First-principles data

compound	symmetry	system	functional	energy relative to the unstrained cell [meV/atom]	uniaxial stress, positive in tension [GPa]
Cd2Hg2S2TeSe	Pm	+1.6% uniaxial strain along [001]	MACE-MPA-0+D3(BJ) (machine-learned potential)	0.747	0.525